Calculated properties

orthorhombic Zr2FeSi (Amm2) / r²SCAN with spin–orbit coupling / magnetic anisotropy constant 0.21 MJ/m³ / magnetic anisotropy energy 0.092 meV per magnetic atom
AuIn2 (111)/1L PbI2 junction / r²SCAN+rVV10 with HSE06 band edges (remark: this method failed a lab check: a barrier's change between two contacts, against spectra) / electron barrier -0.142 eV
I-42d CdGeAs2(101) on I-42d AgInS2(101), fit 2 / r²SCAN+rVV10 with HSE06 band edges (remark: this method missed its lab check) / valence offset (film less substrate) 0.55 eV / conduction offset (film less substrate) -0.45 eV
tetragonal Sr2ZnPtO6 (I4/m) / HSE06 / sizes of the largest moments within atomic spheres (Pt) 0.74 μB / sizes of the largest moments within atomic spheres (O) 0.18 μB
Zr3O3N2 (Cm), S on N's site, site 2a at 0.09 0 0.18, in the growth that favours it most / r²SCAN with HSE06 band edges (remark: further charges may be stable) / formation energy with Fermi level at valence band top (charge +1) -0.24 eV
Ge0.5Si0.5/Si0.8125Ge0.0625Sn0.125, coherently strained to (001)-oriented Ge / HSE06 with spin–orbit coupling (remark: the electron barrier from the first layer into the second missed its lab check) / electron barrier from the first layer into the second -0.064 eV / hole barrier from the first layer into the second 0.136 eV / calculated second layer's gap 0.745 eV
Be2Ge2As3P (C2) / HSE06 with spin–orbit coupling / undoped Seebeck coefficient (second, 600 K) -4 μV/K / undoped Seebeck coefficient (second, 900 K) 9 μV/K / undoped Seebeck coefficient (third, 600 K) 102 μV/K
KLiPO3F·H2O (P21/c), at 300 K / r2SCAN / four phonon percent of heat carrying phonons scattering 13 / tunnelling percent of conductivity 36
monoclinic Ga2Si2O7 (P21/c), Mg substituting for Ga, growth conditions giving the lowest defect formation energy / r²SCAN with HSE06 band edges / formation energy with Fermi level in mid gap 0.48 eV
I4/mmm Hf3Te2(001) on P-43m Cu3VSe4(100) / r²SCAN+rVV10 / interface dipole -1.16 eV
Pbcn CaB2O4 (101)/Pnma BiF3 (010) junction / r²SCAN+rVV10 with HSE06 band edges (remark: this method missed its lab check) / conduction offset (film less substrate) 2.37 eV
trigonal BaIrV2O8 (P-3) / r2SCAN / quadrupole coupling size (Ir) 661 MHz / highest NQR line (Ir) 330 MHz
Rh4IrAl5 (P4/mmm), 193Ir Mössbauer spectrum / r2SCAN / quadrupole splitting (Ir) -0.17 mm/s / field gradient Vzz (Ir) -1.08 ×10²¹ V/m² / field gradient's asymmetry (Ir) 0.00
amorphous HfO2, Rh on Hf's site, mean over sites / HSE06 (remark: this method missed its lab check; a learned potential made the glass) / vertical level above valence band (charge -2 to -3) 5.27 eV / vertical level below conduction band (charge -2 to -3) 0.38 eV / vertical level above valence band (charge -3 to -2) 2.73 eV / vertical level below conduction band (charge -3 to -2) 2.93 eV
orthorhombic Gd3IrGa2AlGe2 (Amm2) / r2SCAN / field gradient Vzz (Ir) -7.72 ×10²¹ V/m² / field gradient's asymmetry (Ir) 0.00 / quadrupole coupling size (Ir) 152 MHz / highest NQR line (Ir) 76.1 MHz
orthorhombic LaIrSb2 (Cmmm) / r²SCAN+rVV10 / quadrupole coupling size (Ir) 735 MHz / highest NQR line (Ir) 377 MHz
wolframite InTaO4 (P2/c), W on Ta's site / r²SCAN with HSE06 band edges / transition level above valence band (+1/0) 4.16 eV / transition level below conduction band (+1/0) 1.14 eV / transition level above valence band (0/-1) 4.66 eV / transition level below conduction band (0/-1) 0.64 eV / transition level above valence band (-1/-2) 5.23 eV / transition level below conduction band (-1/-2) 0.07 eV
tetragonal SrPtGeSi2 (I4mm) / r2SCAN / field gradient's asymmetry (Si) 0.16
rutile GeO2 (P42/mnm), Mn on Ge's site, in the growth that favours it most / r²SCAN with HSE06 band edges / formation energy with Fermi level at valence band top (charge +1) 1.02 eV / formation energy with Fermi level at valence band top (charge 0) 0.05 eV
hexagonal ordered W0.25Mo0.75Te1.5Se0.5 (P-6m2) / r²SCAN with spin–orbit coupling (remark: The undoped crystal's own electrons and holes change the coefficient by 10 μV/K or more up to 10¹⁹ per cm³ at 600 K and up to 10²⁰ at 900 K, and the second set's often at heavier doping and lower temperature too. Those values, of which some even have their sign reversed, hang on the gap, and on giving electrons and holes the same relaxation time. r2SCAN usually makes a gap too narrow) / undoped conductivity over relaxation time (c, 300 K) 7.2e-06 ×10¹⁸ per Ω m s
rhombohedral Au2GaBi (R-3m), Au-197 Moessbauer spectrometry / r2SCAN / quadrupole splitting (Au) 0.12 mm/s / field gradient Vzz (Au) 1.10 ×10²¹ V/m² / field gradient's asymmetry (Au) 0.00
hexagonal LuAuGe (P63mc) / r2SCAN / field gradient Vzz (Au) 9.86 ×10²¹ V/m² / field gradient's asymmetry (Au) 0.00
orthorhombic Mn3FeN (Cmmm) / r²SCAN with spin–orbit coupling / magnetic anisotropy constant 0.13 MJ/m³ / magnetic anisotropy energy 0.012 meV per magnetic atom
rhombohedral BaZrO3 (R-3c), native Ba interstitial, growth conditions giving the lowest defect formation energy / r²SCAN with HSE06 band edges / formation energy with Fermi level at valence band top (charge +2) -0.60 eV
alpha-Sn (Fd-3m) / MS2 / isotropic shear modulus 23.9 GPa / isotropic Young's modulus 60.1 GPa / isotropic Poisson's ratio 0.259 / elastic constant C11 63.3 GPa / elastic constant C12 30.5 GPa / elastic constant C13 30.5 GPa [observed: C11 = 69 GPa (gray tin, 300 K), C12 = 29 GPa (diamond); Sn (I41/amd): shear modulus = 17.2 GPa; Sn (beta (white tin), I41/amd): Poisson's ratio = 0.33; Sn (β, I41/amd): Young's modulus = 50 GPa (298 K)]
RbK2GdV2O8 (P-3m1) / r²SCAN with spin–orbit coupling / magnetic anisotropy constant -0.022 MJ/m³ / magnetic anisotropy energy -0.033 meV per magnetic atom
monoclinic Ca3Ir2Si4 (C2/m) / r2SCAN / field gradient Vzz (Ir) -12.9 ×10²¹ V/m² / field gradient's asymmetry (Ir) 0.67 / quadrupole coupling size (Ir) 254 MHz / highest NQR line (Ir) 136 MHz
rhombohedral YInSe2 (R-3m), conduction electrons / HSE06 with spin–orbit coupling / Seebeck coefficient at 900 K (doping 1e+18 per cm³) -749 μV/K / Seebeck coefficient at 900 K (doping 1e+19 per cm³) -581 μV/K / Seebeck coefficient at 900 K (doping 1e+20 per cm³) -384 μV/K / Seebeck coefficient at 900 K (doping 1e+21 per cm³) -192 μV/K
triclinic KF5 (P-1) / r2SCAN / volume 15.7 Å³ per atom
rhombohedral La6MoO12 (R-3), native O interstitial, growth conditions giving the lowest defect formation energy / r²SCAN with HSE06 band edges / formation energy with Fermi level at valence band top (charge +2) -0.08 eV
Mn2Pd8In (C2/m) / r²SCAN with spin–orbit coupling / magnetic anisotropy constant 0.078 MJ/m³ / magnetic anisotropy energy 0.041 meV per magnetic atom
MnPd12Pt3 (P4/mmm) / r²SCAN with spin–orbit coupling / magnetic anisotropy constant -0.54 MJ/m³ / magnetic anisotropy energy -0.81 meV per magnetic atom